DFT results

- PdSe$_2$ (P2$_1$/c, no. 14): DFT-PBEsol (remark: doubtful: the cell's symmetry or starting geometry may have kept it from a lower structure) lattice parameter along the a axis 4.086 Å, b 5.788 Å, c lattice constant 5.916 Å, crystallographic density D$_x$ 7.077 g/cc, average nearest-neighbour interatomic distance 2.440 Å, interaxial angle β in the conventional cell 117.6 °; vs measured: PdSe2 (distorted pyrite-type orthorhombic, Pbca): density = 6.77 g/cm³